We ran HSE06 hybrid DFT on Co₄Rh (I4/m) and found that its density of states N(E) averaged over approximately EF ± 0.4 eV is 0.461 states/eV per atom, its DOS spin polarization near EF is -47.44 % and its max. atomic spin moment ms is 2.086 μB.
When Mo3Ir (Pm-3n) is calculated with r2SCAN meta-GGA, the density of states N(E) averaged over approximately EF ± 0.4 eV is 1.073 states/eV per atom, the G_VRH is 118.4 GPa, the VRH Young's modulus is 314.0 GPa, the C11 is 539.4 GPa, the C12 is 182.1 GPa and the C44 is 89.34 GPa.
We ran DFT-LDA on Pb₂ZnBeSb₂As₂ (P1) and found that its density of states N(E) averaged over approximately EF ± 0.4 eV is 0.174 states/eV per atom.
When HfZr3Ga4Sb4 (I4mm) is calculated with vdW-DF-cx, the density of states N(E) averaged over approximately EF ± 0.4 eV is 0.643 states/eV per atom.
When Ti3CoIr2Al6 (Cmmm) (at 5 GPa) is calculated with rev-vdW-DF2, the density of states N(E) averaged over approximately EF ± 0.4 eV is 0.644 states/eV per atom.
When TaNiCo2Cu2 (Imm2) is calculated with DFT-LDA, the density of states N(E) averaged over approximately EF ± 0.4 eV is 0.996 states/eV per atom, the DOS spin polarization near EF is -24.43 % and the max. atomic spin moment ms is 0.646 μB.
When NiIrWMo (Fmmm) is calculated with DFT-LDA, the density of states N(E) averaged over approximately EF ± 0.4 eV is 0.739 states/eV per atom.
When Cu₉AuAl₂ (P3̄m1) is calculated with r2SCAN meta-GGA, the density of states N(E) averaged over approximately EF ± 0.4 eV is 0.289 states/eV per atom, the maximum zone-centre vibrational frequency of the computational cell is 299.7 1/cm and the mixing energy relative to AuCu₃ and AlCu₃ in the Pm3̄m structure is 17.07 meV atom⁻¹.
We ran r2SCAN meta-GGA on PbTe₂ (I4/mcm) and found that its density of states N(E) averaged over approximately EF ± 0.4 eV is 0.106 states/eV per atom.
We ran HSE06 hybrid DFT on WTiGe₂Si₂ (F222) and found that its density of states N(E) averaged over approximately EF ± 0.4 eV is 0.218 states/eV per atom.
We ran r2SCAN meta-GGA on Pb₂SnPd₆Ca₃ (Immm) and found that its density of states N(E) averaged over approximately EF ± 0.4 eV is 0.454 states/eV per atom, its maximum zone-centre vibrational frequency of the computational cell is 218.6 1/cm and its mixing energy relative to CaPd₂Sn and CaPd₂Pb in the R3̄m structure is 0.083 meV atom⁻¹.
We ran HSE12 on InPd₃ (R3̄m) and found that its density of states N(E) averaged over approximately EF ± 0.4 eV is 0.417 states/eV per atom.
We ran DFT-LDA on BaPtAlIn (Cm) (remark: doubtful) and found that its density of states N(E) averaged over approximately EF ± 0.4 eV is 0.612 states/eV per atom.
When W3NbMo2Ru3Ni3 (P-1) is calculated with BEEF-vdW (remark: doubtful: the average over energy may be far from the value at the Fermi level itself, and can even change the other way), the density of states N(E) averaged over approximately EF ± 0.4 eV is 0.703 states/eV per atom.
We ran r2SCAN-L on SbSe₅ (P2/m) and found that its density of states N(E) averaged over approximately EF ± 0.4 eV is 0.347 states/eV per atom.
When Pd₄Ge (P2/m) is calculated with optB86b-vdW, the density of states N(E) averaged over approximately EF ± 0.4 eV is 0.516 states/eV per atom.